TiAlH6 (No. 148) by HSE06 (remark: doubtful: a missing or small moment may come from starting with too little spin, or none) → calculated energy gap 0.0 eV
NiCu7 (Fm-3m) by AM05 → calculated energy gap 0.0 eV